DFT results

MoCaSr2N4 (Pmn21) / r2SCAN meta-GGA / m*_pol (electron) 3.7 m₀